{"formula": "Al4As3P", "sg": "Pm-3m", "xc": "SevenNet-0 (machine-learned potential)", "arithmetic mean of the Voigt and Reuss shear moduli [GPa]": 39.55, "isotropic Young's modulus in the Voigt–Reuss–Hill (VRH) scheme [GPa]": 102.5, "maximum zone-centre phonon frequency ω_max of the modelled cell [cm^-1]": 234.4, "energy of mixing ΔE_mix (reference states: AlAs and AlP, both in space group Fm-3m) [meV per atom]": 29.55, "polycrystalline Poisson's ratio ν (Hill average)": 0.295, "aggregate compressional wave velocity VP [km/s]": 5.709}
{"formula": "ordered Si0.125Ge0.875N2", "sg": "R-3", "xc": "PET-OMat-S (machine-learned potential)", "arithmetic mean of the Voigt and Reuss shear moduli [GPa]": 235.1, "isotropic Young's modulus in the Voigt–Reuss–Hill (VRH) scheme [GPa]": 536.4, "maximum zone-centre phonon frequency ω_max of the modelled cell [cm^-1]": 970.8, "energy of mixing ΔE_mix (reference states: SiN2 and GeN2, both in space group Pa-3) [meV per atom]": 11.02, "polycrystalline Poisson's ratio ν (Hill average)": 0.141, "aggregate compressional wave velocity VP [km/s]": 9.646}